compound; space group; theory; remark; ΔEf [eV/atom]; expt.
tetragonal DyCuSb₂; P4/nmm, no. 129; SevenNet-l3i5 (machine-learned potential); -; -0.6; -
LiYS2; I41/amd; MS0; -; -2.0; -
cubic CsKSiH₆; F-43m, no. 216; DFT-r2SCAN; -; -0.3; -
Ru4Ag2Cu5Ni; Cm; DFT-HSE06; doubtful: it includes the strain energy of another functional's geometry; 0.5; -
tetragonal Li₂InSbSe₄; I-4m2, no. 119; BEEF-vdW; doubtful: it includes the strain energy of another functional's geometry; -0.7; -
orthorhombic Ti₂PtAl₃; Cmmm, no. 65; DFT-r2SCAN; -; -0.7; -
trigonal Mg₂HgZnTe₄; P3m1, no. 156; SG4; doubtful: it includes the strain energy of another functional's geometry; -0.5; -
orthorhombic AgGaS₂ (silver gallium disulfide); Pmn2₁, no. 31; DFT-HSE06; -; -0.5; AgGaS2 (I-42d): formation enthalpy -302.8 kJ/mol (298 K, EMF)
Co2In3; P-3m1; DFT-HSE06; doubtful: it includes the strain energy of another functional's geometry; 0.1; -
tetragonal RhCu₂In; I-4m2, no. 119; DFT-PBEsol; -; -0.1; -
orthorhombic Zr₈N₈Te₃Se; Imm2, no. 44; DFT-r2SCAN; -; -1.7; -
cubic PbF₃; Fm-3m, no. 225; DFT-r2SCAN; -; -2.3; -